DFT results

DFT-r2SCAN predicts that platinum contact on GaAs, Pt(001)/GaAs(001), with sulfur on the arsenic site at the interface (1.56×10¹⁴ per cm²) (remark: an idealized interface; this method failed its lab check on Si and Ge) has an energy at the As site in bulk GaAs relative to the main interface site of 1.18 eV, a relative energy when substituting for As in the 8th GaAs atomic layer (main interface site = 0) of 0.89 eV, a site energy w.r.t. the main interface site (substituting for As, 4th GaAs atomic layer) of 0.39 eV and an energy for As-site substitution in the second GaAs atomic layer with respect to the main interfacial site of 0.00 eV.

DFT-r2SCAN gives Cl as an interstitial at the interface of SiO2 on Si(001), model with a dimer (1.69×10¹⁴ per cm²) (remark: energies inside the insulator are largely the cost of charging the slab; a lone dopant may differ; an idealized interface; this method failed its lab check) an energy difference, interstitial in the Si interior minus principal interface site of 2.91 eV, a ΔE (interface interstitial minus main interface site) of 0.00 eV, a substitutional site energy on the O site at the interface, relative to the main interface site of -0.09 eV, an energy change on moving from the main interface site to an interstitial site in the interior of SiO2 of 1.61 eV and an energy at the O site in bulk SiO2 relative to the main interface site of 1.16 eV.

DFT-r2SCAN predicts that Pd(001) contact on GaN(0001) with Ga replaced by Zn at the interface (1.42×10¹⁴ per cm²) (remark: a lone dopant may differ; an idealized interface; this method failed its lab check on Si and Ge) has an energy at the Ga site in bulk GaN relative to the main interface site of 1.00 eV, an impurity energy on the gallium sublattice in the fifth atomic plane of GaN, referenced to the principal interfacial site of 0.68 eV, an energy difference (Ga site in the 3rd atomic plane of GaN minus main interface site) of 0.31 eV and an energy change on moving the impurity from the main interface site to the Ga site in the first atomic layer of GaN of 0.00 eV.

DFT-r2SCAN predicts that NiSi2(110)/Si(110) interface with Te substituted for Si (1.59×10¹⁴ per cm²) (remark: an idealized interface; this method failed its lab check) has an energy at the Si site in bulk NiSi2 relative to the main interface site of 1.68 eV.

DFT-r2SCAN gives substitutional As on Ge or Si sites at the Si/Si0.75Ge0.25(001) heterointerface (1.66×10¹⁴ per cm²) (remark: the alloy is an ordered stand-in) a ΔE vs. main interface site (Si site, atomic layer 1 of Si) of 0.04 eV, a dopant energy on the Si lattice site in the second Si atomic layer from the interface, relative to the primary interface site of 0.00 eV and a relative energy E_rel on an interior Si lattice site (main interface site taken as zero) of 0.01 eV.

DFT-r2SCAN gives S in place of Si at the interface of NiSi(212) on Si(001) (1.69×10¹⁴ per cm²) (remark: the contact is strongly strained; a lone dopant may differ; an idealized interface; this method failed its lab check) a relative energy E_rel on an interior Si lattice site (main interface site taken as zero) of 1.16 eV, an energy change on moving the dopant from the main interface site to the Si lattice site in the seventh atomic layer on the Si side of 1.52 eV, a site energy when replacing a host atom in the third silicon atomic layer, with the main interface site taken as zero of 0.32 eV, a dopant energy on the Si lattice site in the second Si atomic layer from the interface, relative to the primary interface site of 0.18 eV, a ΔE (interface interstitial minus main interface site) of 0.05 eV and a ΔE vs. main interface site (Si site, atomic layer 1 of Si) of 0.00 eV.

DFT-r2SCAN predicts that a substitutional In impurity (Al or Ga site) at the Al0.5Ga0.5As/GaAs(001) interface (1.56×10¹⁴ per cm²) has an energy at the Ga site in bulk GaAs relative to the main interface site of 0.05 eV, a relative energy when substituting for Ga in the 8th GaAs atomic layer (main interface site = 0) of 0.05 eV, a site energy w.r.t. the main interface site (substituting for Ga, 4th GaAs atomic layer) of 0.05 eV, an energy for Ga-site substitution in the second GaAs atomic layer with respect to the main interfacial site of 0.03 eV, an energy change on moving the impurity from the main interface site to the Al site in the first atomic layer of Al0.5Ga0.5As of 0.04 eV and an energy change on moving the impurity from the main interface site to the Ga site in the first atomic layer of Al0.5Ga0.5As of 0.00 eV.

DFT-r2SCAN gives lead substituted for germanium or silicon at the interface of Si0.75Ge0.25 grown on Si(001) (1.69×10¹⁴ per cm²) (remark: the alloy is an ordered stand-in) a relative energy E_rel on an interior Si lattice site (main interface site taken as zero) of 0.03 eV, a relative energy ΔE (Si site, Si atomic layer 6, main interface site = 0) of 0.03 eV, a site energy when replacing a host atom in the third silicon atomic layer, with the main interface site taken as zero of 0.00 eV, a dopant energy on the Si lattice site in the second Si atomic layer from the interface, relative to the primary interface site of 0.00 eV, a ΔE vs. main interface site (Si site, atomic layer 1 of Si) of 0.04 eV and an energy change on moving the impurity from the main interface site to the Si site in the first atomic layer of Si0.75Ge0.25 of 0.01 eV.